Computed values

DFT-HSE06 gives a substitutional Cl impurity at the Te site (site 6 of 6) in Be2HgTe6Zn3 (Cm) (1 out of 18) (remark: doubtful) a ΔE_sub of 1.26 eV.
DFT-HSE06 predicts that a neutral Zr vacancy in ZrTi2N3 (P-3m1) (48-atom cell) has a DOS within ~0.4 eV of E_F of 0.296 states/eV per atom.
DFT-HSE06 predicts that a substitutional Al impurity at the In site in Ag3BaIn4 (P4/mmm) (Al doping level: 25%) has a DOS within ~0.4 eV of E_F of 0.388 states/eV per atom.
DFT-HSE06 predicts that a substitutional Mg impurity at the Ca site in PbCl2-type CaF2 (1 out of 8) has a lattice parameter along the a axis of 5.990 Å, a lattice constant b of 3.639 Å, a c lattice constant of 6.831 Å, an average bond length at the dopant site (7 nearest neighbors) of 2.251 Å and a change in cell volume per atom of -1.347 %.
r2SCAN+SOC predicts that a neutral Si vacancy defect in PPd8Si2 (P-1) (supercell size: 33 atoms, reference: pure elements) (remark: doubtful: it includes the strain energy of another functional's geometry) has a formation energy of 2.68 eV.
DFT-PBEsol predicts that the Ir2TaTi(110) surface (P4/mmm) (10.2 Å thick film) has a DOS within ~0.2 eV of E_F of 0.738 states/eV per atom.
HSE06+D3(BJ) predicts that a nanosheet of Fe2NiTe2 (Ibam) (1-layer) has a DOS within ~0.2 eV of E_F of 0.245 states/eV per atom, a DOS spin polarization near E_F of 4.51 % and a largest atomic spin magnetic moment of 3.370 μB.
DFT-HSE06 predicts that the Ni6Sc2Si(0001) surface (P-3m1) (21.2 Å thick film) has a DOS within ~0.2 eV of E_F of 0.299 states/eV per atom.
DFT-PBEsol gives the SSe5Sn6(010) surface (C2/m) (18.9 Å thick film) a specific surface energy of 0.38 J/m².
DFT (LDA) predicts that a neutral Pd vacancy defect (8-fold site) in AuPd8Sn6 (R-3) (cell size N_atoms = 30) has a DOS within ~0.4 eV of E_F of 0.408 states/eV per atom.
HISS predicts that the Au2NSr4(100) surface (I4/mmm) (7.6 Å thick film) (remark: doubtful: it includes the strain energy of another functional's geometry) has a specific surface energy of 0.48 J/m².
DFT-HSE06 gives Ge2SSe2Sn (P3m1) (remark: doubtful: it includes the strain energy of another functional's geometry) an E_f of -0.23 eV per atom.